Calculations on (O2)_i in a-GaZnO (Ga:Zn = 1:5) (adjacent to a void, where the 0 charge state is a spin-triplet O2 molecule with one O coordinated to no cation and the other to Zn at 2.38 Å, Fermi energy at the conduction band edge, with respect to gaseous O2) with DFT (r2SCAN) (remark: a learned potential made the glass; not checked against measurements, and a related check on crystals missed; without dispersion; one site in one model) yield an energy of formation for charge state 0 of 0.10 eV and an energy of formation for charge state -1 of -0.78 eV. With hybrid DFT (HSE06), we obtain for B on Si's site next to interstitial Cr in diamond cubic Si (Fd-3m) (in its lowest form at each charge) (remark: a charge isn't stable at this strain) an ε(+1/0) − E_VBM at +2% (001) biaxial strain, lowest-energy orientation of -0.015 eV. With HSE06 on r2SCAN geometries, we obtain for a Zn atom (bonded to 4 O; to 5 O without the defect; 2.42 Å from the defect) at an O vacancy (charge +2; the missing O was bonded to 1 In, 1 Ga and 2 Zn; nearest metals Zn at 2.4 Å, In at 2.5 Å, Zn at 2.7 Å, Zn at 2.9 Å and Ga at 3.0 Å) in amorphous phase of In-Ga-Zn-O with 1:1:2 cation stoichiometry (remark: such values missed their lab check; a learned potential made the glass; includes a lasting rearrangement of the glass) a zinc-67 quadrupolar coupling C_Q of 20.9 MHz. With r2SCAN+rVV10, we obtain for Cu(111)-supported Nb5 cluster (lowest-energy flat-lying configuration) a d_min(Nb-Nb) in the cluster of 2.33 Å, a minimum distance to surface Cu atoms of 2.55 Å, a Bader net charge on the supported cluster (positive = electron-deficient) of 1.68 e, a Hirshfeld-partitioned net spin moment on the supported cluster of 0.0 Bohr magnetons and a metal–support adhesion energy of the whole cluster, with the free cluster held in its adsorbed shape (positive if bound) of 11.66 eV.